DFT results

According to the study of a defect (r²SCAN, against HSE06's band edges), an interstitial F atom (Fᵢ) in Al₂TiO₅ (space group #9) has a defect formation energy E_f (EF at midgap, most favorable chemical potentials) of 3.41 eV and a formation energy of interstitial F at mid-gap, referenced to elemental F of 0.45 eV.
At the the study of a defect (r²SCAN, against HSE06's band edges) level, interstitial H in ZnAl2Te4 (space group I-4) shows a defect formation energy E_f (EF at midgap, most favorable chemical potentials) of 1.72 eV.
At the the study of a defect (r²SCAN+rVV10, against HSE06's band edges, with one trapped carrier's self-interaction removed) level, a vacant In site (Va_In) in K₃Na₂In₄I₉ (space group #139) shows a defect formation energy E_f (EF at midgap, most favorable chemical potentials) of -0.35 eV.
At the the study of a defect (r²SCAN+rVV10, against HSE06's band edges) level, a substitutional P impurity at the S site (P_S) in K₄BaY₆S₁₂ (space group #12) shows a defect formation energy E_f (EF at midgap, most favorable chemical potentials) of 1.43 eV.
According to the study of a defect (r²SCAN, against HSE06's band edges, with one trapped carrier's self-interaction removed), a substitutional Sn impurity at the In site (Sn_In) in In₂(CN₂)₃ (space group #167) has a defect formation energy E_f (EF at midgap, most favorable chemical potentials) of 0.40 eV.
At the the study of a defect (r²SCAN, against HSE06's band edges) level, a substitutional As impurity at the Se site (As_Se) in MgBeSe₂ (space group #33) shows a defect formation energy E_f (EF at midgap, most favorable chemical potentials) of 0.60 eV.
According to the study of a defect (r²SCAN, against HSE06's band edges), interstitial H in BaYCuSe3 (space group Cmcm) has a defect formation energy E_f (EF at midgap, most favorable chemical potentials) of 1.89 eV and a formation energy of interstitial H⁺ with the Fermi level at the valence band maximum of 0.99 eV.
According to the study of a defect (r²SCAN, against HSE06's band edges, with one trapped carrier's self-interaction removed), a substitutional N impurity at the O site (N_O) in beta-SnB₄O₇ has a defect formation energy E_f (EF at midgap, most favorable chemical potentials) of 0.53 eV.
At the the study of a defect (r²SCAN+rVV10, against HSE06's band edges) level, an interstitial H atom (Hᵢ) in orthorhombic SnS (space group #62) shows a defect formation energy E_f (EF at midgap, most favorable chemical potentials) of 1.53 eV.
According to the study of a defect (r²SCAN+rVV10, against HSE06's band edges), a substitutional Zn impurity at the Ga site (Zn_Ga) in GaCH₃Te (space group #149) has a defect formation energy E_f (EF at midgap, most favorable chemical potentials) of 0.57 eV.
According to the study of a defect (r²SCAN+rVV10, against HSE06's band edges), Ga on Ge's site in GeSBrCl (space group Pna21) has a defect formation energy E_f (EF at midgap, most favorable chemical potentials) of 0.71 eV.
According to the study of a defect (r²SCAN+rVV10, against HSE06's band edges), an interstitial H atom (Hᵢ) in Hg₄GeS₆ (space group #9) has a defect formation energy E_f (EF at midgap, most favorable chemical potentials) of 0.16 eV.
At the the study of a defect (r²SCAN+rVV10, against HSE06's band edges) level, a vacant Te site (Va_Te) in KSrCaYTe₄ (space group #10) shows a defect formation energy E_f (EF at midgap, most favorable chemical potentials) of 0.44 eV.
According to the study of a defect (r²SCAN, against HSE06's band edges), a substitutional Fe impurity at the Co site (Fe_Co) in ScTaCo₂Sb₂ (space group #122) has a defect formation energy E_f (EF at midgap, most favorable chemical potentials) of 0.72 eV.
At the the study of a defect (r²SCAN, against HSE06's band edges) level, an interstitial H atom (Hᵢ) in AgCu₃I₄ (space group #160) shows a defect formation energy E_f (EF at midgap, most favorable chemical potentials) of 1.31 eV.
According to the study of a defect (r²SCAN+rVV10, against HSE06's band edges), a substitutional La impurity at the Sr site (La_Sr) in Sr₃SiO (space group #62) has a defect formation energy E_f (EF at midgap, most favorable chemical potentials) of 0.01 eV.